## InGaZnO₄ (amorphous, bare surface), surface Zn atom (bonded to 3 O, and to Cl of the adsorbate; 1.5 Å below the adsorbate-free surface's top heavy atom; one of 2 alike) beside reacted HCl (split into Cl (on Zn) and H (on O)), adsorption density 0.86 nm⁻²
r2SCAN on r2SCAN+rVV10 geometries results
remark: one small patch, and a learned potential made the glass; other products may be lower
Bader charge of Zn (ground state): 1.27 e
Bader charge of Zn (with the core hole, counting its charge): 1.85 e

## wurtzite zinc(II) oxide (P6₃mc, No. 186), substitutional Li on the Zn site, charge -1, atom: Zn with 4 O at 1.93 to 2.01 Å, 3.2 Å from the defect
DFT (r2SCAN) results
Bader charge of Zn (ground state): 1.27 e
change in the Bader charge of Zn (from the perfect crystal): 0.00 e